Compound; System; Theory; Remark; ΔE_sol (free gas → lowest-energy site, negative if exothermic, median over 5 cells) [eV]
amorphous TiSi2O6 network; one N2 molecule; PBE0-D3(BJ) on r²SCAN+rVV10 geometries; "not checked against measurements; a learned potential made the glass"; -0.28
amorphous GeO2 network; one triplet O2 molecule; rev-vdW-DF2 on r²SCAN+rVV10 geometries; "not checked against measurements; a learned potential made the glass; the search can miss sites where the gas takes an electron or reacts"; -0.22
amorphous MgSiO3 network; one H2O molecule; r²SCAN on r²SCAN+rVV10 geometries; "not checked against measurements; a learned potential made the glass; for the intact gas, which may also react with the glass"; -1.23
amorphous La2Si2O7 network; one Kr atom; r²SCAN on r²SCAN+rVV10 geometries; "not checked against measurements; a learned potential made the glass; in some cells counted from a lower form of the glass"; 0.75
amorphous GeS2; one Ne atom; r²SCAN on r²SCAN+rVV10 geometries; "not checked against measurements; a learned potential made the glass; in some cells a lower site may be missing"; -0.04